Calculated properties

1. Sr2Au4InGa3 (P-4m2), neutral Ga vacancy (4-fold site), 30-atom cell: r2SCAN meta-GGA average outward movement of the atoms coordinating the defect site 0.184 Å, largest host-atom relaxation distance 0.209 Å
2. BaY2O4 (Cmcm), neutral O vacancy (next to 3 Y), 28-atom cell: r2SCAN meta-GGA average outward movement of the atoms coordinating the defect site 0.052 Å, largest host-atom relaxation distance 0.068 Å
3. ScMn₄Al₈ (#139), neutral Mn vacancy, 26-atom cell: r2SCAN meta-GGA average outward movement of the atoms coordinating the defect site 0.009 Å, largest host-atom relaxation distance 0.108 Å
4. W₆IrCo (#200), neutral Co vacancy, 32-atom cell: r2SCAN meta-GGA average outward movement of the atoms coordinating the defect site -0.029 Å, largest host-atom relaxation distance 0.032 Å
5. TiWMoAl₉ (#42), neutral Al vacancy (next to 8 Al, 2 Mo and 2 W), 36-atom cell: r2SCAN meta-GGA average outward movement of the atoms coordinating the defect site -0.049 Å, largest host-atom relaxation distance 0.188 Å
6. Ti₂Nb₄CN₅ (#1), neutral Nb vacancy (site 1 of 4), 36-atom cell: r2SCAN meta-GGA average outward movement of the atoms coordinating the defect site 0.041 Å, largest host-atom relaxation distance 0.179 Å
7. MgZn₂O₃ (#6), neutral Mg vacancy (site 2 of 2), 24-atom cell: r2SCAN meta-GGA average outward movement of the atoms coordinating the defect site 0.203 Å, largest host-atom relaxation distance 0.239 Å
8. alpha-cristobalite GeO2 (P41212), neutral Ge vacancy, 24-atom cell: r2SCAN meta-GGA average outward movement of the atoms coordinating the defect site -0.391 Å, largest host-atom relaxation distance 0.748 Å
9. In₄GaAs₅ (#119), neutral Ga on the In site (site 1 of 2), 30-atom cell: r2SCAN meta-GGA average outward movement of the atoms coordinating the defect site -0.144 Å, largest host-atom relaxation distance 0.145 Å
10. Ag₂In₂SO₃ (#6), neutral Ag vacancy (next to 1 O and 1 S), 32-atom cell: DFT (PBEsol) average outward movement of the atoms coordinating the defect site 0.037 Å, largest host-atom relaxation distance 0.696 Å
11. Pd5CdP (P4/mmm), neutral Cd vacancy, 28-atom cell: r2SCAN meta-GGA average outward movement of the atoms coordinating the defect site -0.036 Å, largest host-atom relaxation distance 0.094 Å
12. Ti₂MoAlC₂ (#186), neutral Al vacancy, 48-atom cell: r2SCAN meta-GGA average outward movement of the atoms coordinating the defect site -0.005 Å, largest host-atom relaxation distance 0.050 Å